First-principles data

Crystal; Symmetry; Case; Functional; Remark; Result
Al₃B₅Sb₅As₃; P3m1; -; PET-OMAD-S (machine-learned potential); -; volume per atom 19.7 A^3/atom
TiVFeCo; F4̄3m; +1.6% (001) biaxial strain; TPSS; -; "mean density of states in a window of roughly ±0.2 eV centred on EF 0.902 states/eV per atom; average vF 2.236 10⁵ m/s; degree of spin polarisation around EF 64.86 %; largest local magnetic moment (spin contribution) 1.175 μB"
TaNb₂CN₂; P3̄m1; -; MACE-MPA-0 (machine-learned potential); -; compression modulus 336 GPa
In₄BPAs₄; Imm2; -; SevenNet-0 (machine-learned potential); -; "G_Hill 16.04 GPa; Hill-averaged Young's modulus 43.60 GPa; Poisson's ratio (Voigt–Reuss–Hill average) 0.359; empirically predicted hardness HV 2.422 GPa; longitudinal acoustic velocity (polycrystalline average) 3.691 km/s; vt (polycrystal) 1.730 km/s"
BaBi₂O₄; R3̄m; -; vdW-DF2; -; formation energy -1.90 eV/atom
HgMnF₆; C2/m; -; LAK; -; largest local magnetic moment (spin contribution) 2.794 μB
TiPdNi₂Ge₂; P4mm; -; HSE06; -; "vt (polycrystal) 2.468 km/s; Debye temperature from elastic constants 343.9 K"
ErRu₂GeC; Cmcm; -; r²SCAN; -; "mean density of states in a window of roughly ±0.2 eV centred on EF 1.348 states/eV per atom; degree of spin polarisation around EF -63.66 %; largest local magnetic moment (spin contribution) 2.741 μB"
CTe₂; P4₂/mnm; P = 1.5 GPa; TASK; -; CBM effective mass 0.56 m_0
Ca3CePd4; P4/mmm; -; MACE-MPA-0 (machine-learned potential); -; "elastic constant C44 22.19 GPa; Poisson's ratio (Voigt–Reuss–Hill average) 0.327; longitudinal acoustic velocity (polycrystalline average) 3.690 km/s; vt (polycrystal) 1.870 km/s; Debye temperature from elastic constants 221.5 K"
C₄H₇I₂NTe₂; Cc; under uniaxial strain of +1.2% in the [001] direction; HSE06; doubtful; CBM effective mass 1.79 m_0
Cd5HgS3Te3; Cm; -; HSE06; -; formation energy -0.56 eV/atom